Calculated properties

[r2SCAN] AlTa₂, (101) film, about 10 Å thick, with B for the outermost Al: calculated band gap = 0.00 eV
[WC] SnNiCuAg (No. 40), (010) facet, 8.9 Å film (remark: doubtful: it includes the strain energy of another functional's geometry): surface energy = 0.97 J/m2